{"compound": "SiB₂C₄SOClF₂₇", "space_group": "P1", "method": "r2SCAN+D4", "modulus of rigidity [GPa]": 2, "Young modulus [GPa]": 6}
{"compound": "Cs₄Li₂WNiAs₄", "space_group": "I222", "method": "r2SCAN+rVV10", "modulus of rigidity [GPa]": 17, "Young modulus [GPa]": 42}
{"compound": "Na₅Ca₄(AsO₄)₄F", "space_group": "I-4", "method": "r²SCAN", "average volume per atom [Å³/atom]": 13.1}
{"compound": "AgCd3", "space_group": "Fm-3m", "system": "(211) surface", "method": "r²SCAN", "work function φ [eV]": 4.06}
{"compound": "Pa3Tc2RhSn3", "space_group": "P-6", "method": "r²SCAN", "magnetization M [μB/atom]": 0.00}
{"compound": "WBO3", "space_group": "P63/m", "method": "Boltzmann equation in r2SCAN+U", "off-diagonal share of the phonon thermal conductivity at 300 K in an r2SCAN+U BTE calculation [%]": 1.00, "r2SCAN+U BTE mode-averaged phonon linewidth normalized by frequency at 300 K [%]": 1.00}
{"compound": "Au₃InO₆", "space_group": "R-3", "method": "r²SCAN", "phonon thermal conductivity κph in the direction where it is highest, from the Boltzmann equation with r2SCAN at 300 K [W/m-K]": 28.57}
{"compound": "ThSi2-type barium digermanide", "system": "spin-orbit: if heavy", "method": "r2SCAN with the coupling to phonons", "γ (r2SCAN, with SOC correction if any) [mJ/(mol K²)]": 5.12}
{"compound": "Tl₂InGaTe₄", "space_group": "P4/nbm", "system": "temperature: 600, carriers: electrons, doping: 19", "method": "phonons at Γ and the response to a field (r2SCAN+rVV10)", "static dielectric constant used in AMSET": 32.6, "effective polar phonon energy [meV]": 9}
{"compound": "strontium cyanamide", "space_group": "Pnnm", "method": "r²SCAN", "ε∞ (r2SCAN)": 3.04}
{"compound": "NbBeSi", "space_group": "P6₃/mmc", "system": "spin-orbit: if heavy", "method": "r²SCAN", "r2SCAN logarithmically averaged phonon energy ħω_log, with the spin-orbit coupling correction if any [meV]": 23.4, "clean-limit London penetration depth (r2SCAN, with any spin-orbit correction) [nm]": 45, "clean-limit coherence length (r2SCAN, with any SOC correction) [nm]": 1514, "product λ⟨ω²⟩ of EPC constant and mean square phonon frequency in r2SCAN, with any SOC correction [meV²]": 388}
{"compound": "ordered HgTe₀.₅S₀.₅", "space_group": "I-42d", "method": "r2SCAN+rVV10", "modulus of rigidity [GPa]": 13, "Young modulus [GPa]": 36}
{"compound": "MnPtO₄", "space_group": "P2/c", "system": "double counting: following, bands: pbesol, kelvin: 600, wavelength: 633", "method": "PBEsol+DMFT at 600 K with no U on the anions", "energy gap of the paramagnetic state in the DFT+DMFT calculation of optical properties [eV]": 0.7, "reflectivity at 633 nm (DMFT) [%]": 34, "DMFT absorption coefficient at 633 nm [per μm]": 22.8, "threshold energy hν for an absorption coefficient of 5 per μm (insulator, DMFT) [eV]": 1.1, "solar absorptance αs of the 200 nm insulating film (DMFT) [%]": 81}
{"compound": "Mn3Al5", "space_group": "I4/mmm", "method": "r²SCAN", "largest site-resolved magnetic moment [μB]": 3.16, "μ0M [T]": 0.29, "Fermi-level spin polarization magnitude [%]": 24, "energy change from FM to the most stable non-FM ordering [meV per magnetic atom]": -41}
{"compound": "ordered GeTe₀.₂₅Se₀.₇₅", "space_group": "R3m", "method": "r2SCAN+rVV10", "heat of formation [eV/atom]": -0.13}
{"compound": "Li₄CuZnSi₂", "space_group": "P-6m2", "method": "r²SCAN", "heat of formation [eV/atom]": -0.28}